Calculated properties

CuGd₃SiS₇(112̄0) surface (P6₃), Gd-terminated, with GdS beneath, from the bulk band edges by HSE06 hybrid DFT → ionization energy 4.91 eV
ZnBa₂O₂F₂(001) surface (I4/mmm), F-terminated, with Ba beneath, from the bulk band edges by r2SCAN meta-GGA → ionization energy 2.19 eV
BaCaSn2O6 (Pmn21), (100) surface, ending in O over O and 2 Sn, from the bulk band edges by r2SCAN meta-GGA → ionization energy 6.29 eV
RhScMgO₄(001) surface (Imma), terminated by half a plane of Mg, with Rh₂O₄ beneath, from the bulk band edges by HSE06 hybrid DFT → ionization energy 4.81 eV